Simulation summary

* AgLu2Ge2 (P4/mbm, #127): GGA-PBEsol B0 91 GPa